DFT results

compound, system, method, remark, result
amorphous Si3N4 with 4.3 NH2 and 4.3 NH per nm², "etch step (*N)2(*NH)Si(NH2) + HF(g) + NH3(g) → (*N)2SiF(NH2)···*NH2 + NH3(g) (HF adding across the Si-N back bond (to *NH), with NH3 as the proton's relay), at the Si that starts bonded to N at 1.71, N at 1.71, N at 1.81 and N at 1.85 Å, 1.16 nm² cell", RPBE//r2SCAN+rVV10, "r2SCAN+rVV10 missed its lab check on barriers; a higher saddle may lie on the way; a lower path may exist; its edge-sharing tetrahedra may be unusually reactive; one patch of a glass that a learned potential made; one site of one small amorphous model; other bonds change too; the saddle covers only a later part of the step; the saddle covers only part of the step; the surface is metastable, as it has a lower form", backward barrier from the surface-bound products 3.09 eV
•Si≡O_3 centre near the Si(001)/SiO2 interface (model 2), "2.6 Å into the amorphous SiO2 from interface 1, total charge 0, reaction: Si• + H2O → Si-OH + H", DFT (r2SCAN), one path at one site in one model; the bonds that change differ from those named; the products have a lower arrangement; not checked against measurements, "activation energy for the reverse reaction, Ea,r 0.84 eV"
otherwise H-covered InN(0001), "reaction NH2* + H* → NH3(g) (recombinative desorption) at two neighbouring top atoms (In-NH2 and In-H), H on three top atoms in four, 1.30 nm² cell", RPBE//r2SCAN+rVV10, r2SCAN+rVV10 missed its lab check on barriers; a structure isn't fully relaxed; its electronic state is in doubt; the surface rearranged as it relaxed, "backward barrier from the adsorbed products 1.41 eV; overall reaction barrier, maximum energy rise from any state to a subsequent state, including product desorption 1.10 eV"
(110)-oriented rutile TiO2 whose chlorinated surface holds 2.6 terminal and 2.6 bridging Cl ligands per square nanometre, "etch step *TiCl2 + HF(g) → *TiCl2-F + H (on 1 O), where F is shared with Ti (HF splitting its H-F bond), site with one Ti initially coordinated to four O (1.83, 1.84, 1.96, 2.01 Å) and two Cl (2.47, 2.50 Å), 1.15 nm² surface cell", rev-vdW-DF2//r2SCAN+rVV10, not checked against measurements; a higher saddle may lie on the way; includes the strain of a crowded layer; other bonds change too; sensitive to the slab's thickness; the product isn't quite the equation's; the saddle covers only a later part of the step; the saddle covers only part of the step, backward reaction barrier 1.08 eV
Si₂Ge≡Ge• centre near the SiO2/relaxed Si0.5Ge0.5(001) interface, "1.4 Å into the Si0.5Ge0.5 from interface 1, total charge 0, reaction: Ge-Cl + H2O → Ge-OH + HCl", DFT (r2SCAN), "one path at one site in one model; an end point may not be fully relaxed; the climb out of an intermediate well exceeds this barrier; more than one step, with one saddle converged; not checked against measurements", "activation energy for the reverse reaction, Ea,r 0.08 eV"
(10-10) surface of AlN with one OH bonded to each outermost aluminum atom and one H to each outermost nitrogen atom, "etch step *Al + *NH2 + HCl(g) → *Al-Cl + NH3(g) (HCl turning NH2 into NH3; once the site has reacted with 1 HCl), 0.93 nm² surface cell", HSE06-D3(BJ)//r2SCAN+rVV10, "not checked against measurements; a barrierless path may exist; includes the relief of any strain from the step before; other bonds change too; the path doesn't form the gaseous product; the surface is metastable, as it has a lower form", backward barrier from the surface-bound products 2.77 eV
Si dangling bond (backed by two N and one O) near the interface of SiO2 on Si3N4, "0.7 Å into the amorphous Si3N4 from interface 2, total charge +1, reaction: Si-H → bare Si + H on a nearby anion", DFT (r2SCAN), one path at one site in one model; not checked against measurements, "activation energy for the reverse reaction, Ea,r 2.38 eV"
V_O near the Al2SiO5/GaN(0001) interface, "0.8 Å into the amorphous Al2SiO5 from interface 1, the Ga face, (0001), of GaN against Al2SiO5, total charge +2, reaction: H in the O vacancy + H on a nearby anion → the vacancy + H2", HISS, one path at one site in one model; not checked against measurements, "activation energy for the reverse reaction, Ea,r 0.59 eV"
SiO2(10-10) face of α-quartz with a vicinal silanol density of 7.6 per nm², "reaction O-H* + SiMe3(NMe2) → O-SiMe3* + HNMe2 (first ligand exchange), 1.31 nm² surface cell", ωB97M-V//r2SCAN+rVV10, r2SCAN+rVV10 missed its lab check on barriers; a barrierless path may exist; a higher saddle may lie on the way; a lower path may exist; other bonds change too; the saddle covers only a later part of the step; the saddle covers only part of the step, backward barrier from the adsorbed products 1.58 eV
bare (001) surface of monoclinic ZrO2, "etch step *ZrBr2 + HBr(g) → *ZrBr2-Br + H (on 1 O), where Br is shared with Zr (HBr splitting its H-Br bond; once the site has reacted with 2 HBr), 1.07 nm² surface cell", HSE06-D3(BJ)//r2SCAN+rVV10, "not checked against measurements; a barrierless path may exist; the molecule first splits at other atoms; the product isn't quite the equation's; the saddle may be that of another motion; the surface is metastable, as it has a lower form", reverse barrier from an intermediate 0.36 eV
"Al2O3 (amorphous, F coverage 7.2 nm⁻²)", "etch step *AlF2 + *O + HF(g) + H2O(g) → *AlF2-F + *O-H + H2O(g), where F is shared with Al (HF splitting its H-F bond over AlF2 and O, with H2O as the proton's relay), initial bond lengths of the site's one Al: Al–F 1.65 and 1.72 Å, Al–O 1.79 and 1.82 Å, 1.11 nm² surface cell", r2SCAN+rVV10, "not checked against measurements; a higher saddle may lie on the way; one patch of a glass that a learned potential made; one site of one small amorphous model; other bonds change too; the barrier may be largely the molecule's release from another site; the molecule first splits at other atoms; the saddle covers only a later part of the step; the saddle covers only part of the step; the surface is metastable, as it has a lower form", reverse barrier from an intermediate 0.51 eV
otherwise bare Si(001)-(2×1) strained +1.5% in plane, "reaction SiH2Cl* → SiHCl* + H* (decomposition of an adsorbed fragment; the group's H moves to a surface Si atom that is two bonds from its site) at the two atoms of one dimer (Si-SiH2Cl and Si-Cl), 2.44 nm² surface cell", RPBE//r2SCAN+rVV10, "r2SCAN+rVV10 missed its lab check on barriers; a bare dimer is flat rather than buckled in some state; a ligand bridges two atoms, which the equation doesn't show; a spin crossing wasn't calculated; a state may be no true minimum; its electronic state is in doubt; on this stretched face a flat dimer may be lower; the reference surface relaxed to a lower form", backward reaction barrier 0.62 eV
Si0.5Ge0.5(100)-(2×1):F (one F per dimer atom), "etch step (*Si)GeF3 + HF(g) → *SiH + GeF4(g) (HF breaking the last Ge-Si back bond; once the site has reacted with 2 F2), at the Ge that starts bonded to F at 1.70, F at 1.76, F at 1.76, F at 2.27 and Si at 2.37 Å, whose 2.37 Å bond breaks, 1.22 nm² cell", rev-vdW-DF2//r2SCAN+rVV10, r2SCAN+rVV10 missed its lab check on barriers; may include the relief of strain in an etched pit; one random arrangement of the alloy; other bonds change too, backward barrier from the surface-bound products 1.80 eV
V_N near the HfO2/GaN(0001) interface, "1.5 Å into the GaN from interface 1, the Ga face, (0001), of GaN against HfO2, total charge +1, reaction: the N vacancy + H2 → 2 H on its cations", hybrid DFT (HSE06), "one path at one site in one model; a doubtful saddle; may include a change elsewhere in the stack; no saddle lies above both ends; more than one step, with one saddle converged; the path dips below its end; not checked against measurements", "activation energy for the reverse reaction, Ea,r 1.94 eV"
bare (11-20)-oriented 4H-SiC, "etch step SF6(g) → 4 F (each on 1 Si) + SF2 (on 1 C) (SF6 breaking its S-F bond), 1.07 nm² surface cell", rev-vdW-DF2//r2SCAN+rVV10, not checked against measurements; a spin crossing wasn't calculated; its electronic state is in doubt, backward reaction barrier 9.60 eV
O vacancy near the interface of SiO2 on the ±c polar faces of 4H-SiC, "5.2 Å into the amorphous SiO2 from interface 1, the Si face, (0001), of 4H-SiC against SiO2, total charge 0, reaction: Si-Si + a free H atom → Si• + H-Si, or a bridge of H", r2SCAN+rVV10, "one path at one site in one model; more than one step, with one saddle converged; not checked against measurements", "activation energy for the reverse reaction, Ea,r 1.94 eV"
otherwise clean GaSb(110), "reaction AsH2* + H* → AsH* + H2(g) (elimination from an adsorbed fragment; the group's H leaves with the other site's H) at two bonded surface atoms (Ga-AsH2 and Sb-H), 1.58 nm² cell", HSE06-D3(BJ)//r2SCAN+rVV10, not checked against measurements; the path's product lies well above the lowest, backward barrier from the adsorbed products 1.03 eV
GaN(0001) with three Cl for every four top Ga atoms, "etch step *GaCl2 + *N + HF(g) + HF(g) → *GaCl2-F + *N-H + HF(g), where F is shared with Ga and Ga (HF splitting its H-F bond over GaCl2 and N, with a second HF as the proton's relay), 1.05 nm² surface cell", r2SCAN+rVV10, not checked against measurements; a higher saddle may lie on the way; other bonds change too; the polar slab has an unscreened field; the product isn't quite the equation's; the saddle covers only a later part of the step; the saddle covers only part of the step, reverse barrier from an intermediate 0.78 eV
V_O near the interface of orthorhombic Hf0.5Zr0.5O2 with its (100) face on amorphous SiO2, "3.0 Å into the orthorhombic Hf0.5Zr0.5O2 from interface 1, total charge +2, reaction: H in the O vacancy + H on a nearby anion → the vacancy + H2", HISS, one path at one site in one model; not checked against measurements, "activation energy for the reverse reaction, Ea,r 0.44 eV"
As_2O≡Ga• defect near the interface of Al2O3 on cation-ended In0.5Ga0.5As(001), "0.5 Å into the In0.5Ga0.5As from interface 2, the lower cation-terminated (001) face of In0.5Ga0.5As against Al2O3, total charge 0, reaction: Ga-F + H2O → Ga-OH + HF", DFT (r2SCAN), "one path at one site in one model; an end point may not be fully relaxed; more than one step, with one saddle converged; the path dips below its end; not checked against measurements", "activation energy for the reverse reaction, Ea,r 0.61 eV"
clean AlAs(001)-c(4×4)β, "reaction AsH3(g) → AsH2* + H* (dissociative adsorption) at the two atoms of one dimer (bare As and bare As), the dimer is the middle one of its block, 1.28 nm² cell", RPBE//r2SCAN+rVV10, r2SCAN+rVV10 missed its lab check on barriers; other bonds change too, ΔE‡_rev 0.38 eV
bare Re(0001), "reaction WF6 → WF5* + F* (dissociative adsorption), 1.05 nm² cell", rev-vdW-DF2//r2SCAN+rVV10, r2SCAN+rVV10 missed its lab check on barriers; a barrierless path may exist; a higher saddle may lie on the way; the saddle covers only a later part of the step; the saddle covers only part of the step, backward reaction barrier 0.43 eV
bare W(110), "reaction MoO2Cl2 → MoOCl2* + O* (dissociative adsorption), 1.13 nm² cell", r2SCAN+rVV10, this method missed its lab check on barriers; a barrierless path may exist; a higher saddle may lie on the way; a lower path may exist; a structure isn't fully relaxed; the saddle covers only a later part of the step; the saddle covers only part of the step, backward reaction barrier 0.14 eV
oxygen vacancy (V_O) close to the interface between amorphous La2O3 and amorphous SiO2, "1.2 Å into the amorphous SiO2 from interface 1, total charge 0, reaction: Si-Si + H2O → Si-OH + H-Si", HISS, one path at one site in one model; a route with other bond changes is lower; not checked against measurements, "activation energy for the reverse reaction, Ea,r 3.48 eV"